Formula	Space group	Case	Method	Remark	Result	experimental value
MgY₂Te₄	I4₁/amd	phosphorus at the tellurium position, 1 of 16 replaced	DFT-HSE06	doubtful: a missing or small moment may come from starting with too little spin, or none	calculated E_gap (HOMO-LUMO) 0.000 eV	-
BaIrGe₃	I4mm	arsenic at the germanium position (4-fold site), 1 of 15 replaced	SG4	-	density of states within about 0.4 eV of the Fermi energy 0.354 states/eV per atom	-
Ba₂Y₂O₅	C2/m	-	MACE-MPA-0+D3(BJ) (machine-learned potential)	-	cell volume per atom 17.6 Å^3/atom	-
6H-BaFeO₃	-	-	r2SCAN+rVV10	-	density of states within about 0.4 eV of the Fermi energy 0.233 states/eV per atom; spin polarisation of the electronic states near the Fermi level -90.66 %; largest local spin magnetic moment μ_spin 3.767 μ_B	-
PtPd₂Te₃Se₃	R3	2D sheet, layer number N = 1	HSE06+D3(BJ)	-	calculated direct gap Eg,dir 0.955 eV	-
EuZn₂Sb₂	P3̄m1	indium at the zinc position, -2% biaxial strain in the (0001) plane (indexed on the ordered cell), 1 in 12	DFT-PBEsol	-	spin polarisation of the electronic states near the Fermi level 85.51 %; net spin magnetic moment per cell 42.22 μ_B; largest local spin magnetic moment μ_spin 6.811 μ_B	-
Fr₂RbSb	P6₃/mmc	(0001) surface plane, 12.0 Å thick film	mBEEF	-	electron affinity χ 1.66 eV	-
NiBi₂	Pa3̄	(110) surface plane, 9.2 Å thick film	DFT-r2SCAN	-	density of states within about 0.2 eV of the Fermi energy 0.517 states/eV per atom	-
CsKC₂N₁₀O₄	P1	-	DFT-HSE06	-	cell volume per atom 16.5 Å^3/atom	-
ZrIrCu	Cmcm	(100) surface plane, 4.2 Å thick film	DFT-r2SCAN	-	surface formation energy 2.11 J/m^2	-
BeLa₃LuS₇	P6₃	phosphorus at the sulfur position (site 1 of 3), 1 of 14 replaced	PET-OMat-S+D3(BJ) (machine-learned potential)	-	energy of substitution 3.13 eV	-
BaCa₃Ge₂	Pmc2₁	-	SevenNet-l3i5 (machine-learned potential)	-	cell volume per atom 31.3 Å^3/atom	-
CrTiZrN₃	I4mm	-	DFT-PBEsol	-	density of states within about 0.4 eV of the Fermi energy 0.383 states/eV per atom; spin polarisation of the electronic states near the Fermi level -6.50 %; largest local spin magnetic moment μ_spin 2.056 μ_B	-
SrCaAg2	Pmma	neutral Sr vacancy, 32-atom cell	DFT-HSE06	-	density of states within about 0.4 eV of the Fermi energy 0.468 states/eV per atom	-
Zr₅FePt₂	Pbam	-	DFT-HSE06	doubtful: it includes the strain energy of another functional's geometry	formation energy -0.53 eV per atom	-
CaC12	P6/mmm	sheet, 2 layers	DFT-r2SCAN	-	calculated band gap 0.00 eV	bulk CaC12 (simple cubic): band gap 0 eV (a metal, no gap)